First-principles data

## LiPSr (P63/mmc, #194), (10-10) surface, Li (out of LiP) termination above P (out of LiP) and 2 Sr
r²SCAN results
Li surface-atom displacement along the outward normal, referenced to the slab center: -0.07 angstrom

## Pd2Se3Tl (P-3m1, #164), (0001) surface, Tl termination above 3 Se
r²SCAN results
Tl surface-atom displacement along the outward normal, referenced to the slab center: -0.05 angstrom